Computed values

* CePt₂In in P6₃/mmc: DFT-r2SCAN total magnetic moment per atom 0.23 μB/atom
* NiRuSb4 in P2/m: DFT-r2SCAN total magnetic moment per atom 0.00 μB/atom
* Fe₂Al₅ in P6₃/mmc: DFT-r2SCAN total magnetic moment per atom 0.00 μB/atom
* KAgNi₂F₆ in P4/mmm: r2SCAN+U total magnetic moment per atom 0.00 μB/atom
* KNiInF₆ in P3̄1c: r2SCAN+U total magnetic moment per atom 0.22 μB/atom
* MnAu₂Br₆ in C2/c: r2SCAN+U+rVV10 total magnetic moment per atom 0.45 μB/atom
* Ni₅Ag₃ in Cmmm: DFT-r2SCAN total magnetic moment per atom 0.35 μB/atom
* K₃Bi₂PuSe₆ in C2/m: r2SCAN+rVV10 total magnetic moment per atom 0.42 μB/atom
* Ba₂VI₆ in P2₁/c: r2SCAN+U+rVV10 total magnetic moment per atom 0.33 μB/atom
* BaGeRuO₆ in P312: DFT-r2SCAN total magnetic moment per atom 0.00 μB/atom
* Cs4CoO4 in I-42m: r2SCAN+U+rVV10 total magnetic moment per atom 0.00 μB/atom
* Mg₂FeIrGe₂ in Ibam: DFT-r2SCAN total magnetic moment per atom 0.00 μB/atom
* Tutton salt Tl₂Cu(SO₄)₂·6H₂O: r2SCAN+U total magnetic moment per atom 0.03 μB/atom
* ZrCo₂RuB in P4/mmm: DFT-r2SCAN total magnetic moment per atom 0.00 μB/atom
* Ta₂Ni₃Al in P6₃/mmc: DFT-r2SCAN total magnetic moment per atom 0.39 μB/atom
* Na₃Fe₂SbO₆ in C2/m: r2SCAN+U total magnetic moment per atom 0.00 μB/atom